C2Ir (Immm) by LDA => formation energy from the elements 1.04 eV per atom
Al2SeSI2 (P-1) by r2SCAN+D3(BJ) (remark: doubtful) => hole eff. mass (directional harmonic avg.) 0.843 m0
NbN (niobium nitride) (Pm-3m), on the lattice of NbO by LDA => electronic density of states near the Fermi level (within about 0.2 eV) 0.778 states/eV per atom
Ag2SnH6 (P-3m1) by PBEsol (remark: without LO-TO splitting) => highest-frequency Γ mode without LO–TO splitting 1699 cm⁻¹
FePdSc2 (P4/mmm) by PBEsol => formation energy from the elements -0.55 eV per atom
Ba2NiO6Te (Fm-3m) by HSEsol (remark: not the ground state) => highest spin moment of any atom 1.769 Bohr magnetons
F2FeO2Sr2 (I4/mmm) by HSE06 => atomic volume 14.9 Å^3/atom
B4InNSb4 (R3m) by LDA => computed band gap 0.00 eV
NiPt2Ag3Bi6 (R-3) by HSEsol => computed band gap 0.00 eV
AlCuTi (P6_3/mmc) by LDA => formation energy from the elements -0.33 eV per atom
ordered Na0.5Li1.5BF5 (C2/m) by PBEsol (remark: doubtful: the cell and its end members may not have kept one structure) => energy relative to the composition-weighted average of Li2BF5 and Na2BF5 in their I41/amd forms 3.994 meV/atom
Hf3InN4 (Pm-3m) by HSE06 => electronic density of states near the Fermi level (within about 0.4 eV) 0.218 states/eV per atom, max. Γ phonon freq. (computed cell) 489.9 cm⁻¹, energy relative to the composition-weighted average of HfN and InN in their Fm-3m forms 118.7 meV/atom
AlNiPt2 (P4/mmm) by optPBE-vdW => lowest zone-center optical phonon frequency (negative if imaginary) 70.46 cm⁻¹
GePd5Sn (P4/mmm) by SCAN => electronic density of states near the Fermi level (within about 0.2 eV) 0.163 states/eV per atom
W3NbC2Si2 (P3m1) by r²SCAN => atomic volume 13.1 Å^3/atom
Cu3Ga3S3SeTe2 (P31m) by r2SCAN+D3(BJ) => formation energy from the elements -0.30 eV per atom
Au2Ag3 (R-3m), on the lattice of Ni2Ag3 by PBEsol => computed band gap 0.00 eV
TiB3N4 (Pm) by PET-MAD-S 1.6 (machine-learned potential) => incompressibility 231 GPa
CrB-type niobium monoboride, +1.5% biaxial strain in the (010) plane by optB86b-vdW => electronic density of states near the Fermi level (within about 0.2 eV) 0.236 states/eV per atom, ⟨vF⟩ 5.740 10⁵ m/s, strain-induced change in total energy 9.496 meV/atom, mean in-plane stress σ∥ (positive = tensile) 8.742 GPa
zinc blende aluminum phosphide, +1.5% biaxial strain in the (111) plane by r²SCAN => directionally averaged long-wavelength refractive index 2.713, birefringence (ne − no) -0.024; vs lab value: unstrained AlP (F-43m): refractive index = 2.95 (at the band-gap energy)
Ca3InO (Pm-3m) by r²SCAN => electronic density of states near the Fermi level (within about 0.2 eV) 0.631 states/eV per atom
Nb3Mo3N4 (P4mm) by PET-OMat-S (machine-learned potential) (remark: without LO-TO splitting) => highest-frequency Γ mode without LO–TO splitting 609 cm⁻¹
Ag5Sn (P-62m) by HSE06 => incompressibility 84 GPa
IrPZr (F-43m) by r²SCAN => computed band gap 1.19 eV